* clean (010) face of orthorhombic NiSi (Pnma, shortest axis b), O atom (bonded to C, and to Si of the surface) of intact adsorbed dicobalt hexacarbonyl tert-butylacetylene, adsorption density 0.44 nm⁻²: r2SCAN+rVV10 (remark: the thin slab distorts; the surface is metastable, as it has a lower form; partly dissociated, with a bond stretched by over 18%; a bond of the surface opens) bond length O-C 1.27 Å, bond length O-Si (to the surface) 1.78 Å, height above the adsorbate-free surface's top heavy atom 1.5 Å
* monoclinic ZrO$_2$($\bar{1}$11) hydroxylated to 4.5 bridged OH groups/nm², O atom (bonded to C and Hf; accepting an H bond from O; one of 2 alike) of intact adsorbed Hf(OMe)4, adsorption density 0.75 nm⁻²: r2SCAN+rVV10 (remark: a bond of the surface opens) bond length O-C 1.41 Å, bond length O-Hf 2.02 Å, hydrogen-bond length from H to its acceptor (accepted from O) 1.80 Å, height above the adsorbate-free surface's top heavy atom 1.4 Å
* fluorinated monoclinic HfO$_2$(001) surface with 7.6 bridging F atoms per nm², O atom (bonded to C) of intact adsorbed CO2, adsorption density 0.95 nm⁻²: r2SCAN+rVV10 (remark: one of several forms of this termination; the surface is metastable, as it has a lower form) bond length O-C 1.15 Å, height above the adsorbate-free surface's top heavy atom 2.4 Å
* Mo(110) surface with a 1/2 ML (2×1) oxygen overlayer in threefold sites, O atom (in C12H10Co2O6; bonded to C; one of 5 alike) of reacted dicobalt hexacarbonyl tert-butylacetylene (rearranged), adsorption density 0.55 nm⁻²: r2SCAN+rVV10 (remark: other products may be lower) bond length O-C 1.15 Å, height above the adsorbate-free surface's top heavy atom 2.2 Å